Computed values

a-Al2O3 (7.2 OH/nm²) bearing O-Ru(C6H6)(chd·H)* formed by O-H* + Ru(C6H6)(chd) → O-Ru(C6H6)(chd·H)*, reaction Ru(C6H6)(chd·H)* + H2 → Ru(chd·H)(H2)* + C6H6 (with the co-reactant's H-H bond parted), A = 1.11 nm², P = 10 Pa
functional: transition-state theory on rev-vdW-DF2//r2SCAN+rVV10
remark: not checked against measurements; a higher saddle may lie on the way; a lower path may exist; one patch of a glass that a learned potential made; the slab has a lower form; with estimated vibrations
Ea(from adsorbed state, 250 °C) in the Arrhenius rate law: 1.01 eV
log10 k_fwd (k_fwd in s⁻¹, adsorbed reactant) at 250 °C: 2.3
log10 of the reaction probability per impingement at T = 250 °C: -10.6

Ru(0001) (clean surface), reaction HfCl4 → HfCl3* + Cl* at a full inhibitor layer of 1,2-ethanedithiol (bound by ethanedithiol → C2H5S2* + ½ H2; 3.2 per nm²), less one molecule per cell,, 1.57 nm² of surface per supercell
functional: optB88-vdW//r2SCAN+rVV10
remark: not checked against measurements; from a constrained structure, not a true saddle
apparent activation energy relative to the separated reactants: -2.35 eV
activation barrier relative to the adsorbed state: 0.20 eV
ΔETS, inhibited minus uninhibited surface, each at its best site: -0.10 eV

(2×1)-reconstructed Si(100) with each dimer capped by one NH2 and one H (NH2 groups all on the same side of the row), reaction N-H* + RuO4 → N-RuO3(OH)*, A = 1.18 nm², P = 10 Pa
functional: transition-state theory on r2SCAN+rVV10
remark: this method missed its lab check on sticking probabilities; a lower, reacted state exists; an electron probably moves on adsorption; the product can fall back, so it assumes a further step that takes 1 s; with estimated vibrations
log10(net TOF / s⁻¹) at 150 °C, without competing reactions: -16.9
log10(net TOF / s⁻¹) at 250 °C, without competing reactions: -16.2
log10(net TOF / s⁻¹) at 350 °C, without competing reactions: -15.7
log10(net TOF / s⁻¹) at 450 °C, without competing reactions: -15.4

bare W(110), reaction SiH3(NSi2H6) → SiH2(NSi2H6)* + H* at a full inhibitor layer of aniline (bound by aniline → C6H6N* + ½ H2; 2.7 per nm²), 1.48 nm² cell
functional: rev-vdW-DF2//r2SCAN+rVV10
remark: not checked against measurements; the inhibitors move aside, over an unknown barrier
reaction energy before product desorption, relative to the separated reactants: -2.15 eV

disordered RuO2 on Ru(0001) with an OH density of 3.8 nm⁻² (ruthenium native-oxide model), reaction O-H* + Ta(NMe2)5 → O-Ta(NMe2)4* + HNMe2 (Ta(NMe2)5 = pentakis(dimethylamido)tantalum), 1.57 nm² of surface per supercell
functional: optB88-vdW//r2SCAN+rVV10
remark: r2SCAN+rVV10 missed its lab check on barriers; a structure isn't fully relaxed; its electronic state is in doubt; one patch of a glass that a learned potential made
activation barrier relative to the adsorbed state: 0.05 eV
apparent activation energy relative to the separated reactants: -2.42 eV

amorphous HfO2 surface with an OH density of 6.7 nm⁻², reaction ZnEt2 → ZnEt* + Et* (ZnEt2 = diethylzinc), A = 1.19 nm², P = 10 Pa
functional: transition-state theory on r2SCAN+rVV10
remark: this method missed its lab check on sticking probabilities; one patch of a glass that a learned potential made; with estimated vibrations
log10 of the prefactor of the reaction from the adsorbed state in s⁻¹ at 250 °C: 12.0
log10 k_fwd (k_fwd in s⁻¹, adsorbed reactant) at 250 °C: 7.3

amorphous WO3 with 4.1 OH per nm² (a model of tungsten's native oxide), carrying the product of O-H* + Ru(acac)2(CO)2 → O-Ru(acac)(CO)2* + Hacac, H2 adsorbed, A = 1.46 nm², P = 10 Pa
functional: transition-state theory on optB88-vdW//r2SCAN+rVV10
remark: not checked against measurements; one patch of a glass that a learned potential made; the precursor's own reaction is doubtful
common logarithm of the fraction of sites occupied by the intact molecule at equilibrium at 250 °C, disregarding reactions: -8.2

Cu native-oxide surrogate, Cu2O(100) with 5.6 bridging OH per square nanometer, reaction HfCl4 → HfCl3* + Cl* at a full inhibitor layer of 3-hexyne (bound by hexyne + H* → C6H11*; 2.8 per nm²), A = 1.43 nm², P = 10 Pa
functional: transition-state theory on r2SCAN+rVV10
remark: not checked against measurements; from a constrained structure, not a true saddle; in the adsorbed product the ligand only bridges to the surface; no saddle was found; the product can fall back, so it assumes a further step that takes 1 s; with estimated vibrations
log10(net TOF / s⁻¹) at 150 °C, without competing reactions: 2.9
log10(net TOF / s⁻¹) at 250 °C, without competing reactions: 2.6
log10(net TOF / s⁻¹) at 350 °C, without competing reactions: 0.8

2×1 reconstruction of the Si0.5Ge0.5 (100) surface terminated with one hydrogen per dimerized atom, reaction Ge-H* + SiCl4 → Ge-Cl* + SiHCl3, 1.22 nm² of surface per supercell
functional: rev-vdW-DF2//r2SCAN+rVV10
remark: r2SCAN+rVV10 missed its lab check on barriers; one random arrangement of the alloy
activation barrier relative to the adsorbed state: 1.36 eV
apparent activation energy relative to the separated reactants: 1.06 eV

amorphous SiO2 surface with an OH density of 4.1 nm⁻², TiBr4 adsorbed on a full inhibitor layer of (dimethylamino)trimethylsilane (bound by SiMe3(NMe2) + H* → SiC3H9* + C2H7N; 2.8 per nm²), 1.45 nm² of surface per supercell
functional: rev-vdW-DF2//r2SCAN+rVV10
remark: not checked against measurements; one patch of a glass that a learned potential made; the slab has a lower form
adsorption energy for molecular (undissociated) adsorption, negative if favourable: -0.41 eV

Rh(111) (clean surface), reaction MoCl5 → MoCl4* + Cl* at a full inhibitor layer of aniline (bound by aniline → C6H6N* + ½ H2; 3.0 per nm²), less one molecule per cell,, 0.99 nm² of surface per supercell
functional: r2SCAN+rVV10
remark: not checked against measurements; other bonds change too; r2SCAN+rVV10's magnetism here may be an artefact; the inhibitors move aside, over an unknown barrier
apparent activation energy relative to the separated reactants: -3.18 eV
ΔETS, inhibited minus uninhibited surface, each at its best site: 1.75 eV
reaction energy before product desorption, relative to the separated reactants: -3.48 eV

Cu(111) (clean surface), reaction Ru(tmm)(CO)3 → Ru(tmm)(CO)2* + CO* (Ru(tmm)(CO)3 = tricarbonyl(trimethylenemethane)ruthenium) at a full inhibitor layer of 1,2,4-triazole (bound by triazole → C2H2N3* + ½ H2; 5.4 per nm²), 1.48 nm² of surface per supercell
functional: r2SCAN+rVV10
remark: a spectator ligand has slipped on or left its metal; the inhibitors move aside, over an unknown barrier
r‡(Ru–C) for the reacting atoms: 3.11 Å
r‡(C–Cu) for the reacting atoms: 2.89 Å

bare Pt(111), methoxo(methyl)bis(methylcyclopentadienyl)hafnium adsorbed, 1.07 nm² cell
functional: r2SCAN+rVV10
remark: its electronic state is in doubt
change in the cell's dipole moment on adsorption (positive if its positive end points outward): 1.34 e Å
adsorbate-induced work function shift: -2.30 eV
ZPVE contribution to the adsorption energy: 0.02 eV
adsorption entropy ΔS_ads at 250 °C and 1 bar, harmonic approximation: -216 J/(mol K)

distorted cubic TaN(100), bare, reaction Hf(OiPr)4 → C12H27HfO4* + H* (by C-H scission, with the H going to the surface's N; Hf(OiPr)4 = tetraisopropoxohafnium), 1.54 nm² of surface per supercell
functional: r2SCAN+rVV10
remark: a structure isn't fully relaxed; the ideal slab's distortion is peculiar to this cell
newly formed H-N bond length in the product: 1.03 Å

hydroxylated hexagonal La2O3(0001), with 10.0 OH per nm², reaction [C6H6N]* + MoO2Cl2 → Cl* + [C6H6N]MoO2Cl at a full inhibitor layer of aniline (bound by aniline + OH* → C6H6N* + H2O; 3.3 per nm²), 1.20 nm² cell, gas at 10 Pa
functional: transition-state theory on r2SCAN+rVV10
remark: not checked against measurements; from a constrained structure, not a true saddle; other bonds change too; the constraint may raise the top; the separated products may be too high; the slab has a lower form; the surface has many forms, and lower ones may exist; with estimated vibrations
log10(net TOF / s⁻¹) at 250 °C, without competing reactions: 1.1
log10(net TOF / s⁻¹) at 400 °C, without competing reactions: 0.6
log10(net TOF / s⁻¹) at 550 °C, without competing reactions: 0.2

Ru(0001), with a full layer of H in fcc hollows versus amorphous SiO2 with 4.1 OH per nm², initial uptake of tetrakis(ethylmethylamido)hafnium with no inhibitor, precursor at 10 Pa
functional: transition-state theory on optB88-vdW//r2SCAN+rVV10 (no better than guessing on published processes)
remark: r2SCAN+rVV10 missed its lab check on sticking probabilities; first steps on ideal surfaces, not a film's selectivity; one patch of a glass that a learned potential made; the limits are for a further step that takes 1 s or no time; the slab has a lower form; this approach missed its lab check on selectivity; uptake on H-covered Ru may be too high; uptake on SiO2 may be too high
lower limit of the decadic logarithm of the H-covered Ru/SiO2 uptake rate ratio at 150 °C: -4.4
upper limit of the log₁₀ uptake-rate ratio, H-covered Ru to SiO2, at 150 °C: 0.0

amorphous MoO3 with 4.1 OH/nm² (model of the native oxide on Mo), reaction O-H* + HfCl4 → O-HfCl3* + HCl at a full inhibitor layer of ethanol (bound by EtOH + OH* → C2H5O* + H2O; 3.4 per nm²), less one molecule per cell,, 1.46 nm² of surface per supercell
functional: ωB97M-V//r2SCAN+rVV10
remark: not checked against measurements; one patch of a glass that a learned potential made
reaction energy including product desorption, relative to the separated reactants: 0.08 eV

bare β-Mo2N(001), reaction Hf(NMe2)4 → Hf(NMe2)3* + NMe2* (Hf(NMe2)4 = tetrakis(dimethylamido)hafnium), 1.44 nm² of surface per supercell
functional: RPBE//r2SCAN+rVV10
remark: not checked against measurements; its electronic state is in doubt; r2SCAN+rVV10's magnetism here may be an artefact; the slab has a lower form
reaction energy before product desorption, relative to the separated reactants: 0.44 eV

TiN(111), with a full layer of O in the places of the next N, and H on one O in three, carrying the product of Ru(chd)(CO)3 → Ru(chd)(CO)2* + CO, reaction Ru(chd)(CO)2* + H2 → RuH(chd)(CO)2* + H* (with that H on an atom that held the fragment), 0.93 nm² of surface per supercell
functional: rev-vdW-DF2//r2SCAN+rVV10
remark: not checked against measurements
activation barrier relative to the adsorbed state: 0.52 eV
apparent activation energy relative to the separated reactants: 0.40 eV
greatest barrier out of a local minimum on the reaction path: 0.62 eV

amorphous Ta2O5 with 4.7 OH per nm², carrying the product of Ru(PhEt)(Et-chd) → RuC8H12* + C8H10* (and then C8H10 leaves to the gas), reaction Ru(Et-chd)* + H2 → RuH(Et-chd·H)*, A = 1.27 nm², P = 10 Pa
functional: transition-state theory on r2SCAN+rVV10
remark: not checked against measurements; a barrierless path may exist; a lower path may exist; includes a rearrangement of the surface; one patch of a glass that a learned potential made; the path runs on past a lower product; the precursor's own reaction is doubtful; the product can fall back, so it assumes a further step that takes 1 s; the slab has a lower form; with estimated vibrations
log10(net TOF / s⁻¹) at 150 °C, without competing reactions: -18.0
log10(net TOF / s⁻¹) at 250 °C, without competing reactions: -16.7
log10(net TOF / s⁻¹) at 350 °C, without competing reactions: -15.9
log10(net TOF / s⁻¹) at 450 °C, without competing reactions: -15.3

hydroxylated monoclinic ZrO2(-111), with 4.5 bridging OH per nm², carrying the product of O-H* + Ru(EtCp)(NC4H4) → O-Ru(EtCp)* + pyrrole, reaction Ru(EtCp)* + H2 → RuH* + EtCpH, 1.33 nm² of surface per supercell
functional: r2SCAN+rVV10
remark: the precursor's own reaction is doubtful
newly formed Ru-H bond length in the product: 1.60 Å

Mo(110) (clean surface), MoF6 adsorbed on a full inhibitor layer of ethanol (bound by EtOH → C2H5O* + ½ H2; 5.9 per nm²), less one molecule per cell,, 1.54 nm² of surface per supercell
functional: optB88-vdW//r2SCAN+rVV10
remark: not checked against measurements; the inhibitors move aside, over an unknown barrier; the reference layer relaxed to a lower form
adsorption energy for molecular (undissociated) adsorption, negative if favourable: -3.42 eV

β-Si3N4(0001) (surface groups per nm²: 6.0 Si-H, 6.0 NH), reaction N-H* + Hf(NMe2)4 → N-Hf(NMe2)3* + HNMe2 (Hf(NMe2)4 = tetrakis(dimethylamido)hafnium), A = 1.50 nm², P = 10 Pa
functional: transition-state theory on rev-vdW-DF2//r2SCAN+rVV10
remark: this method missed its lab check on sticking probabilities
Ea(from adsorbed state, 250 °C) in the Arrhenius rate law: 1.07 eV
log10 k_fwd (k_fwd in s⁻¹, adsorbed reactant) at 250 °C: -0.4
base-10 logarithm of the reverse rate coefficient in s⁻¹ at 250 °C: 12.5
log10 of the reaction probability per impingement at T = 250 °C: -16.0